RPBE//rev-vdW-DF2 gives the Cl adatom on C-precovered, Al-terminated Al3Ti(110) (10.7 C/nm²) (1.4 nm² of surface per periodic cell) (remark: the same calculation in rev-vdW-DF2 missed its lab check on clean surfaces; the surface itself rearranges; the layer rearranges into a lower form than its reference; the layer has a lower arrangement that the search missed; may include a further rebuilding of the surface) an adsorption energy (negative if bound) of -4.38 eV.